Crystal & Symmetry & Case & Method & Remark & Result \\
\hline
N on O's site near the interface of amorphous Al2O3 on amorphous InGaZn4O7 & - & 0.0 Å into the amorphous Al2O3 from interface 1, at a site bonded to 2 Al + 2 Zn & DFT-r2SCAN & one site in one model; includes a wider rearrangement of the stack; not converged with the cell's size; the same calculation in HSE06 missed its lab check & effective correlation energy U (charge +1) 0.06 eV \\
GaP(110) (clean surface) & - & reaction Te(C2H5)2(g) → TeC2H5* + C2H5* (dissociative adsorption; TeC2H5 goes to the Ga atom and C2H5 to the P atom) at two bonded surface atoms (bare Ga and bare P), 1.25 nm² surface cell & r2SCAN+rVV10 & - & Te-Ga distance at the transition state (a bond that the reaction forms) 2.72 Å; C-P distance at the transition state (a bond that the reaction forms) 2.61 Å; Te-C distance at the transition state (a bond that the reaction breaks) 3.01 Å; lower bound on the transition state's imaginary frequency 267 cm-1 \\
Al(CH3)2Cl adsorbed on Al/Rh-terminated RhAl(110) precovered with 5.9 Cl per nm² & - & 1.01 nm² cell & rev-vdW-DF2 & this method missed its lab check on clean surfaces; the layer rearranges into a higher form than its reference, and a lower one may exist; an adsorbed state may be short-lived & adsorption energy (negative if bound) -1.02 eV; change in adsorption energy from the clean surface (positive if weaker) 0.61 eV \\
wurtzite gallium nitride & P6_3mc & substitutional calcium on the gallium site (Ca(Ga)), q = -1 & HSE06 (partly with r2SCAN force constants) + T-matrix & not checked against measurements; the defect's scattering is probably a little low; a charged defect's resonance can depend on the cell's size & lowest resonant phonon-scattering frequency (sharp or broad, from the scattering phase shifts) 4.1 THz \\
clean AlN(0001)-(2×2) surface with Al adatoms & - & reaction GaCl3(g) → GaCl2* + Cl* (dissociative adsorption; GaCl2 goes to the Al rest atom and Cl to the Al adatom) at an adatom and the nearest rest atom (bare Al and bare Al), surface cell area 1.00 nm² & r2SCAN+rVV10 & other bonds change too & zero-point correction to the reaction energy (from the separated reactants to the product) 0.01 eV \\
SiH2Cl2 on clean InAs(110) & - & coverage 0.64 per nm², reacted: split into SiH2Cl (on As) and Cl (on In), 1 Si-Cl bond opened & r2SCAN+rVV10 & this method missed its lab check; other products may be lower & reactive adsorption energy from the gas (negative if exothermic) -0.74 eV \\
amorphous gallium-zinc oxide (1:2 Ga:Zn) & - & O atom (bonded to 4 Zn; 3.34 Å from the defect) at interstitial H (charge -1; as a hydroxyl; nearest metals Zn at 2.4 Å, Zn at 2.4 Å, Zn at 2.4 Å, Zn at 2.7 Å and Ga at 2.9 Å) & DFT-r2SCAN & not checked against measurements; a learned potential made the glass; it may ionize in a larger cell; metals trap two of the electrons, and in HSE06 such forms are almost never as stable as charge +1; includes a lasting rearrangement of the glass; without the cell's charged background, about 0.2 eV higher per unit of positive charge; with the core hole its sign may differ & initial-state O 1s binding-energy shift (relative to its element's mean in the defect-free film) 0.41 eV; initial-state O 1s binding-energy shift (relative to the same atom without the defect) 0.06 eV \\
ordinary Hf-O bond near the o-phase Hf0.5Zr0.5O2(100)/a-SiO2 interface & - & 0.2 Å into the orthorhombic Hf0.5Zr0.5O2 from interface 1, total charge 0, reaction: among the atoms of Hf-O + HF, a step that breaks Zr-O, Hf-O, Hf-O, Hf-O, Si-O and F-H and forms Zr-O, Hf-O, Hf-O, Si-F and O-H & HSE06 + transition-state theory with a kT/h prefactor & one path at one site in one model; a more direct path may be much lower; an end point may not be fully relaxed; not checked against measurements & log10 of the zero-point-corrected forward rate per second (at 125 °C) -5.2; log10 of the zero-point-corrected forward rate per second (at 400 °C) 2.5 \\
reactant complex for gas-phase abstraction from Ti(CH3)Cl3 by NH2 to give Ti(CH2)Cl3 and NH3 & - & S = 1/2 & ωB97X-D3(BJ) & - & entropy at 298 K and 1 bar relative to the separated reactants -147.4 J/(mol K); Ti-N distance (additional bond between the two reactants) 1.99 Å; Ti-N Mayer bond order (additional bond between the two reactants) 0.80; C-N distance (additional bond between the two reactants) 2.29 Å; C-N Mayer bond order (additional bond between the two reactants) 0.25; total Hirshfeld charge on the first reactant's atoms -0.08 e \\
OH/H-terminated Ge(100)-(2×1) (one of each per dimer, all OH on the same side of the dimer row) & - & Br atom (no bond to the surface; accepting 2 H bonds from O) of reacted HBr (split into Br (with no bond to the surface) and H (on O)), surface coverage 0.78 nm⁻² & PBEsol ΔSCF on r2SCAN+rVV10 geometries & not checked against measurements; other products may be lower & core-level Br 3d5/2 binding-energy shift (relative to Br bonded to H in gaseous HBr) -4.85 eV \\
Pca2_1 ZrO2 (111) slab in vacuum (6 cation layers) & - & polar axis c, with 1 × (OH⁻ added on the positive face and H⁺ added on the negative face), doped with 1 Si for Zr per 46 Å² cell, dopants in the outermost cation layer at the polarization's positive face & r2SCAN on r2SCAN+rVV10 geometries & the same calculation in r2SCAN+rVV10 missed its lab check & segregation energy from the film's middle (negative if favorable) -1.350 eV per Si \\
short-circuited Pt(111)/Hf0.5Zr0.5O2(111)/Pt(111) capacitor with the film in the ferroelectric Pca2_1 phase & - & 6 cation planes thick, ordered alloy, fcc Pt strained to fit the film, abrupt single-domain model, polarization counted from cubic fluorite, with Y in place of all the outermost cations and 1/2 O removed for each outermost cation at its top interface, polarized away from the top interface & r2SCAN+rVV10 & not checked against measurements & out-of-plane zero-field polarization of the structure in the film's middle (counted from cubic fluorite) 21.7 μC/cm²; electric displacement field in the film's middle 18.7 μC/cm²; out-of-plane strain in the film's middle (relative to the bulk at the same in-plane lattice) 0.1 %; mean out-of-plane polar cation-anion offset in the bulk 0.17 Å \\
wurtzite zinc oxide & P6_3mc & substitutional rhodium on the zinc site (Rh(Zn)), charge +1, spin 1, about C3v symmetry, nucleus: O with 3 Zn at 1.98 Å and 1 Rh at 2.08 Å, 2.08 Å from the atom with the most spin & r2SCAN on HSE06 geometries & in a test radical the isotropic part was over 25% off the all-electron value & isotropic ¹⁷O hyperfine coupling a 1.52 MHz; axial ¹⁷O hyperfine coupling b (A∥ = a + 2b) 1.36 MHz \\
vacuum-separated HfO2 (111) slab containing 6 cation layers and constructed from the monoclinic structure (space group P21/c) & - & bare, doped with 2 N for O and 1 O vacancy per 49 Å² cell, dopants in the second cation layer & PBEsol on r2SCAN+rVV10 geometries & not checked against measurements; includes a lasting rearrangement of the host; includes a move of the O vacancy to the surface & solution energy (taking up NH3 and giving off H2O) 2.652 eV per N; change on doping in the vacuum-level step (face near the dopants minus far face) -0.70 eV \\
gaseous ZrF4 & - & name: zirconium tetrafluoride & binary-encounter-Bethe (BEB) theory on G0W0 levels//ωB97X-D3(BJ) & not checked against measurements & total electron-impact ionization cross section at 20 eV 1.24 Å²; total electron-impact ionization cross section at 30 eV 3.71 Å²; total electron-impact ionization cross section at 50 eV 6.41 Å²; total electron-impact ionization cross section at 70 eV 7.67 Å²; total electron-impact ionization cross section at 100 eV 8.30 Å²; total electron-impact ionization cross section at 200 eV 7.69 Å² \\
amorphous In-Ga-Zn oxide (In:Ga:Zn = 5:1:6) & - & O atom (bonded to 1 In, 1 Ga and 2 Zn; 2.87 Å from the defect) at interstitial H (charge -1; as H on metal; nearest metals In at 1.9 Å, In at 2.1 Å, Zn at 2.7 Å, Zn at 2.9 Å and In at 3.1 Å) & HSE06 on r2SCAN geometries & such values missed their lab check; a learned potential made the glass; usually not the lowest form at this charge & quadrupole coupling C_Q of ¹⁷O -2.16 MHz \\
zinc-blende-type ZnO alloyed with Co at a cation fraction of 4.17% & - & no applied stress, one SQS realization with cell contents Zn46Co2O48 & DFT (LDA) & not checked against measurements & lattice constant a 4.489 Å \\
a-In–Ga–Zn–O with cation ratio In:Ga:Zn = 2:1:1 & - & O atom (bonded to 4 In; 3.45 Å from the defect) at an O vacancy (charge 0; the missing O was bonded to 1 In, 2 Ga and 1 Zn; nearest metals Ga at 1.6 Å, Ga at 1.6 Å, In at 2.2 Å, Zn at 2.4 Å and In at 3.7 Å) & DFT-r2SCAN & not checked against measurements; a learned potential made the glass; with the core hole its sign may differ & initial-state O 1s binding-energy shift (relative to its element's mean in the defect-free film) 0.05 eV; initial-state O 1s binding-energy shift (relative to the same atom without the defect) 0.06 eV \\
gas-phase reaction MoOCl4 + Si(OH)3(Si(OH)3) → MoO(Si(OH)3)Cl3 + SiCl(OH)3 & - & second reactant: a molecular model of an oxygen vacancy, which is an Si-Si bond; surface modeled: silica & r2SCAN-D4//ωB97X-D3(BJ) & not checked against measurements; a species has a lower, rearranged form & reaction enthalpy at 298 K -72.9 kJ/mol \\
4H-silicon carbide & P6_3mc & beryllium–phosphorus defect pair (Be(Si)–P(C)), 4H polytype, charge 0, spin 1/2, on the hexagonal site of Si and the quasi-cubic site of C, about C1 symmetry, nucleus: C with 1 Be at 1.81 Å and 3 Si at 1.85 to 1.86 Å, 3.0 Å from the atom with the most spin & r2SCAN on HSE06 geometries & in a test radical the isotropic part was over 25% off the all-electron value & isotropic ¹³C hyperfine coupling a 10.2 MHz; axial ¹³C hyperfine coupling b (A∥ = a + 2b) 6.16 MHz \\
second transition state in the aqueous cleavage of the Si-N bond of Si(NH2)3-N(SiH3)2 (a cluster model of silicon nitride) by water (helped by acetic acid) & - & 3 further explicit waters, etchant at 1 mol/L, associative path; at this point: H transfer & ωB97M-V/SMD//B3LYP-D4 & - & Si-N Wiberg bond order (bond to the leaving group) 0.66; intrinsic atomic orbital charge on the central Si 1.70 e; intrinsic atomic orbital charge on the leaving N -1.33 e \\
gas-phase ligand exchange between BHCl2 and SiH4 to form BH2Cl and SiH3Cl & - & - & ωB97X-D3(BJ) & - & activation entropy at 298 K and 1 bar (from separated reactants, singlet path) -142.5 J/(mol K); zero-point contribution to the activation enthalpy (from separated reactants, singlet path) 12.5 kJ/mol \\
the gas-phase protolysis Nb(CH3)3Cl2 + HCOOH → Nb(HCOO)(CH3)3Cl + HCl & - & - & ωB97X-D3(BJ) & - & Nb-Cl distance (reacting bond in the first reactant) 2.32 Å; Nb-Cl Mayer bond order (reacting bond in the first reactant) 1.15; Hirshfeld charge on the Nb in the first reactant 0.79 e; H-O distance (reacting bond in the second reactant) 0.97 Å; H-O Mayer bond order (reacting bond in the second reactant) 0.95 \\
amorphous gallium-zinc oxide (5:1 Ga:Zn) & - & O atom (bonded to 2 Ga and 1 Zn at 1.84 to 1.95 Å), no defects, quench #4 & LAK on r2SCAN geometries & such values missed their lab check; a learned potential made the glass & quadrupole coupling C_Q of ¹⁷O 5.23 MHz \\
HfZrO4 (HZO) & Pc & fluorine–scandium defect pair (F(O)–Sc(Hf)), polar orthorhombic phase, Hf and Zr in alternate (001) planes, charge -1, spin 1/2, on the O site with 2 Hf and 1 Zr at a mean 2.11 Å, about C1 symmetry, nucleus: Sc with 6 O at 2.11 to 2.34 Å and 1 F at 2.13 Å, part of the defect, 3.97 Å from the atom with the most spin & DFT-HSE06 & - & net spin on the atom (in its Voronoi cell) 0.002 electrons; net d spin on the atom (in its PAW sphere) 0.001 electrons \\
reaction C2H2* → 2 CH* on Al/Cu-terminated θ-CuAl2(101) & - & - & rev-vdW-DF2 & not checked against measurements & reaction energy (each species adsorbed separately) 0.79 eV \\
SiO2 etching in water (cluster Si(OSiH3)3-OSiH3, Si-O bond broken by 2 HF) & - & associative mechanism, 3 additional explicit waters, preformed etchant complex at 1 mol/L & ωB97M-V/SMD//B3LYP-D4 & this method missed its lab check & electronic energy of the third transition state relative to the separated reactants (Si-O breaks) -24.7 kJ/mol; electronic energy of the product complex relative to the separated reactants -41.7 kJ/mol \\
the reaction Hf(CH3)2Cp2* → Hf(cyclo[CCHCHCHCH])(CH3)2(Cp)* + H* on Hf/N-terminated HfN(100) & - & - & optB88-vdW//rev-vdW-DF2 & the same calculation in rev-vdW-DF2 missed its lab check; the saddle has no imaginary mode on a rigid slab & energy of the transition state relative to the gas-phase reactant -0.61 eV \\
the reaction Mo(OH)Cl4* + H* → MoCl4* + H2O* on Si-terminated Mo5Si3(110) & - & - & RPBE//rev-vdW-DF2 & the barrier may be far too high, as the path may not begin at the reactant's lowest pose; only an estimate, as no saddle converged; further bonds break past the saddle & activation barrier from the separately adsorbed reactants 1.89 eV \\
a-In–Ga–Zn–O with cation ratio In:Ga:Zn = 1:4:1 & - & Zn atom (neighbours O at 1.92, 1.98 and 2.03 Å; nearest metal Ga at 2.62 Å; 2.28 Å from the defect) at an O vacancy holding one H (charge 0; as H on metal; the missing O was bonded to 1 In, 1 Ga and 1 Zn; nearest metals Zn at 2.3 Å, Ga at 2.4 Å, In at 2.6 Å, Ga at 2.9 Å and Zn at 3.1 Å) & HSE06 on r2SCAN geometries & not checked against measurements; a learned potential made the glass; the isotropic part lacks core polarization; this form is never the stable one in HSE06 & isotropic ⁶⁷Zn hyperfine coupling 210 MHz; principal ⁶⁷Zn hyperfine value (smallest in size) 199 MHz; principal ⁶⁷Zn hyperfine value (middle in size) 202 MHz; principal ⁶⁷Zn hyperfine value (largest in size) 229 MHz \\
CH2CHCH2 adsorbed on a MnP-type RhSi(011) slab (axes b < a < c), Si-terminated and precovered with 6.3 Cl per nm² & - & 1.58 nm² surface supercell & RPBE//rev-vdW-DF2 & the same calculation in rev-vdW-DF2 missed its lab check on clean surfaces & formation energy (against CH4(g) and H2(g)) 4.41 eV; change in adsorption energy from the clean surface (positive if weaker) 1.36 eV \\
gaseous ZnH(OiPr) & - & name: hydrido(isopropoxo)zinc & binary-encounter-Bethe (BEB) theory on G0W0 levels//ωB97X-D3(BJ) & this method missed its lab check & peak total electron-impact ionization cross section 13.7 Å² \\